| formula | space group | functional | calculated band gap [eV] |
|---|---|---|---|
| NaPbTlBr₆ | #149 | DD-r²SCANH | 2.63 |